Simulation summary

With DFT-r2SCAN, we obtain for an added Al atom in hydrogenated amorphous silicon carbide with 42% H (SiC:H) (for q = +1, averaged over cells with only the lowest-energy site of each counted) (remark: this method missed its lab check; the glass is a bond-switching model) a distance from Al to its nearest neighbor of 1.60 Å.